gas-phase DEA reaction e⁻ + BiF → Bi⁻ + F by r2SCAN-D4//ωB97X-D3(BJ) (remark: not checked against measurements) -> thermochemical threshold at 0 K 2.87 eV
gas-phase dissociative ionization e⁻ + iPr-amd → (CH3)2CHNCNCH(CH3)2 + CH3⁺ + 2 e⁻, parent molecule: the neutral radical of the N,N'-diisopropylacetamidinato ligand by r2SCAN-D4//ωB97X-D3(BJ) (remark: not checked against measurements) -> thermochemical threshold at 0 K 11.11 eV
gas-phase electron-impact dissociative ionization RuI2(CO)2 + e⁻ → I⁺ + RuI(CO)2 + 2e⁻ by r2SCAN-D4//ωB97X-D3(BJ) (remark: not checked against measurements; includes a large, rough spin-orbit shift) -> thermochemical threshold at 0 K 12.61 eV
gas-phase electron-impact dissociative ionization (CF3)2CHOH + e⁻ → OH⁺ + CF3CHCF3 + 2e⁻, parent molecule: hexafluoroisopropanol by CCSD(T)//ωB97X-D3(BJ) -> thermochemical threshold at 0 K 17.01 eV